Computed values

optB88-vdW//r2SCAN+rVV10 run on non-crystalline Al₂O₃ with 7.2 surface OH groups per square nanometer, reaction MoCl5 → MoCl4* + Cl* at a full inhibitor layer of 1,2,4-triazole (bound by triazole + OH* → C2H2N3* + H2O; 2.7 per nm²), cell footprint 1.11 nm² (remark: not checked against measurements; from a constrained structure, not a true saddle; one patch of a glass that a learned potential made; the slab has a lower form; the top may be a constrained point on the way into the layer) finished: transition-state energy (relative to the separated reactants) = -0.83 eV, activation barrier (from the adsorbed state) = 0.92 eV, shift of the transition-state energy by the inhibitor (inhibited less uninhibited surface, each at its best site) = 0.75 eV
optB88-vdW//r2SCAN+rVV10 run on amorphous SiO2 with 4.1 OH per nm², reaction [C4H7O2]* + Mo(CO)6 → [C4H7O2]Mo(CO)5* + CO at a full inhibitor layer of butanoic acid (bound by nPrCOOH + OH* → C4H7O2* + H2O; 3.4 per nm²), 1.45 nm² cell (remark: not checked against measurements; an unconfirmed saddle; one patch of a glass that a learned potential made; the slab has a lower form) finished: transition-state energy (relative to the separated reactants) = 0.13 eV, activation barrier (from the adsorbed state) = 0.87 eV
PBE0-D3(BJ) on r2SCAN+rVV10 geometries run on non-crystalline SrTiO₃, reaction Ti-O + H2O → Ti-OH + H-O of one molecule with one Ti-O bond, attack on the Ti of one TiO5 unit, at a 1.96 Å bond selected for a low-lying product, leaving O shared by 2 Ti and 1 Sr at 103° and 121° to that bond (remark: barely checked against measurements; a learned potential made the glass; other bonds change too; probably about 0.2 eV too low, to judge by coupled cluster on molecules; the search is unsure in glasses with a metal; the attacked bond doesn't fully break) finished: transition-state energy (relative to the free gas and the empty glass) = 0.45 eV, activation barrier (from the molecule's lowest state beside the bond) = 0.47 eV
rev-vdW-DF2//r2SCAN+rVV10 run on amorphous Si3N4 with 4.3 NH2 and 4.3 NH per nm², reaction N-H* + HfCl4 → N-HfCl3* + HCl at a full inhibitor layer of benzoic acid (bound by PhCOOH + NH2* → C7H5O2* + NH3; 4.3 per nm²), less one molecule per cell,, 1.16 nm² cell (remark: not checked against measurements; its edge-sharing tetrahedra may be unusually reactive; one patch of a glass that a learned potential made; the slab has a lower form) finished: transition-state energy (relative to the separated reactants) = 1.25 eV, activation barrier (from the adsorbed state) = 1.77 eV, shift of the transition-state energy by the inhibitor (inhibited less uninhibited surface, each at its best site) = 2.32 eV, reaction energy (from the separated reactants to the adsorbed products) = 1.11 eV, reaction energy (from the separated reactants to the separated products) = 0.66 eV
optB88-vdW//r2SCAN+rVV10 run on wz-CoO(0001) with 5.7 bridging OH nm⁻², as a model of the native oxide on cobalt, reaction HfCl4 → HfCl3* + Cl* at a full inhibitor layer of acetic acid (bound by AcOH + OH* → C2H3O2* + H2O; 5.7 per nm²), cell footprint 1.40 nm² (remark: not checked against measurements; an unconfirmed saddle; this method nearly closes the oxide's gap) finished: transition-state energy (relative to the separated reactants) = 0.88 eV, activation barrier (from the adsorbed state) = 1.41 eV, shift of the transition-state energy by the inhibitor (inhibited less uninhibited surface, each at its best site) = 3.44 eV
PBE0-D3(BJ) on r2SCAN+rVV10 geometries run on porous organosilicate glass (SiCOH) with a CH3:Si ratio of 2:3 (Si₂₇C₁₈O₄₅H₅₄ model), reaction Si-O + NH3 → Si-NH2 + H-O of one molecule with one Si-O bond, at one 1.63 Å bond selected for a low product energy, attacked Si coordinated by 3 O and 1 C, leaving O by 2 Si, Si–O–Si angle 138° (remark: barely checked against measurements; the glass is a bond-switching model; probably about 0.2 eV too low, to judge by coupled cluster on molecules) finished: transition-state energy (relative to the free gas and the empty glass) = 1.37 eV, activation barrier (from the molecule's lowest state beside the bond) = 1.72 eV
r2SCAN+rVV10 run on bare molybdenum(110), reaction SiH2(NEt2)2 → SiH(NEt2)2* + H* (SiH2(NEt2)2 = bis(diethylamino)silane) at a full inhibitor layer of aniline (bound by aniline → C6H6N* + ½ H2; 2.6 per nm²), less one molecule per cell,, cell footprint 1.54 nm² (remark: not checked against measurements) finished: transition-state energy (relative to the separated reactants) = -2.79 eV, activation barrier (from the adsorbed state) = 0.21 eV, reaction energy (from the separated reactants to the adsorbed products) = -3.04 eV
rev-vdW-DF2//r2SCAN+rVV10 run on bare ruthenium(0001), reaction [C5H14NSi]* + Hf(NMe2)4 → NMe2* + [C5H14NSi]Hf(NMe2)3* (Hf(NMe2)4 = tetrakis(dimethylamido)hafnium) at a full inhibitor layer of (dimethylamino)trimethylsilane (bound by SiMe3(NMe2) → SiC5H14N* + ½ H2; 1.9 per nm²), cell footprint 1.57 nm² (remark: not checked against measurements; from a constrained structure, not a true saddle) finished: transition-state energy (relative to the separated reactants) = 1.61 eV, activation barrier (from the adsorbed state) = 2.19 eV
rev-vdW-DF2//r2SCAN+rVV10 run on clean TiN(100) surface, reaction [C4H9S]* + RuO4 → [C4H9S]ORuO3* at a full inhibitor layer of butanethiol (bound by BuSH → C4H9S* + ½ H2; 5.6 per nm²), cell footprint 1.78 nm² (remark: not checked against measurements; the reference layer relaxed to a lower form; the top may be a constrained point on the way into the layer) finished: transition-state energy (relative to the separated reactants) = 0.82 eV
optB88-vdW//r2SCAN+rVV10 run on bare tungsten(110), reaction Hf(OtBu)4 → C16H35HfO4* + H* (by C-H scission; Hf(OtBu)4 = tetrakis(tert-butoxo)hafnium) at a full inhibitor layer of (dimethylamino)trimethylsilane (bound by SiMe3(NMe2) → SiC5H14N* + ½ H2; 2.0 per nm²), less one molecule per cell,, cell footprint 1.48 nm² (remark: not checked against measurements) finished: transition-state energy (relative to the separated reactants) = -0.82 eV, activation barrier (from the adsorbed state) = 0.81 eV, shift of the transition-state energy by the inhibitor (inhibited less uninhibited surface, each at its best site) = 1.53 eV, reaction energy (from the separated reactants to the adsorbed products) = -1.80 eV
rev-vdW-DF2//r2SCAN+rVV10 run on amorphous RuO₂ film on Ru(0001) bearing 3.8 OH/nm² (model of the native oxide on Ru), reaction [C6H6N]* + HfCl4 → Cl* + [C6H6N]HfCl3 at a full inhibitor layer of aniline (bound by aniline + OH* → C6H6N* + H2O; 3.8 per nm²), cell footprint 1.57 nm² (remark: not checked against measurements; from a constrained structure, not a true saddle; its electronic state is in doubt; one patch of a glass that a learned potential made; the products lie above the transition state) finished: transition-state energy (relative to the separated reactants) = 0.60 eV
HSE06-D3(BJ)//r2SCAN+rVV10 run on non-crystalline HfO₂ with 6.7 surface OH groups per square nanometer, reaction [C6H13S]* + HfCl4 → Cl* + [C6H13S]HfCl3 at a full inhibitor layer of hexanethiol (bound by HexSH + OH* → C6H13S* + H2O; 4.2 per nm²), less one molecule per cell,, cell footprint 1.19 nm² (remark: not checked against measurements; a lower path may exist; from a constrained structure, not a true saddle; one patch of a glass that a learned potential made; the products lie above the transition state; the top may be a constrained point on the way into the layer) finished: transition-state energy (relative to the separated reactants) = -0.72 eV
r2SCAN+rVV10 run on bare copper(111), reaction MoCl5 → MoCl4* + Cl* at a full inhibitor layer of butylphosphonic acid (bound by BuPO3H2 → PC4H10O3* + ½ H2; 5.4 per nm²), less one molecule per cell,, cell footprint 1.48 nm² (remark: not checked against measurements; from a constrained structure, not a true saddle; the inhibitors move aside, over an unknown barrier; the reference layer relaxed to a lower form; the top may be a constrained point on the way into the layer) finished: transition-state energy (relative to the separated reactants) = -0.15 eV, shift of the transition-state energy by the inhibitor (inhibited less uninhibited surface, each at its best site) = 3.42 eV
PBE0-D3(BJ) on r2SCAN+rVV10 geometries run on H-free a-SiO_xC_y with 9 at.% C (cell composition Si₄₂C₁₀O₆₄), reaction Si-O + HF → Si-F + H-O of one molecule with one Si-O bond, minimum from a search over such bonds (remark: barely checked against measurements; the glass is a bond-switching model; probably about 0.2 eV too low, to judge by coupled cluster on molecules) finished: transition-state energy (relative to the free gas and the empty glass) = 0.09 eV
rev-vdW-DF2 on r2SCAN+rVV10 geometries run on B/P co-doped amorphous silica (3 B and 2 P per 14 Si, Si₂₈B₆P₄O₇₅ supercell), reaction Si-O + NH3 → Si-NH2 + H-O of one molecule with one Si-O bond, minimum from a search over such bonds (remark: barely checked against measurements; the glass is a bond-switching model; probably about 0.2 eV too low, to judge by coupled cluster on molecules) finished: transition-state energy (relative to the free gas and the empty glass) = 0.08 eV
r2SCAN+rVV10 run on amorphous SiOCN network in which 11% of the atoms are hydrogen (simulation cell Si₄₀O₄₀N₁₈C₁₀H₁₄), reaction Si-O + HF → Si-F + H-O of one molecule with one Si-O bond, one representative bond, r = 1.66 Å, attacked atom Si (neighbors O ×2, N ×1, C ×1), leaving atom O (neighbors Si ×2, bond angle 120°) (remark: barely checked against measurements; the glass is a bond-switching model; probably about 0.2 eV too low, to judge by coupled cluster on molecules; the attacked bond doesn't fully break) finished: transition-state energy (relative to the free gas and the empty glass) = 1.21 eV, activation barrier (from the molecule's lowest state beside the bond) = 1.74 eV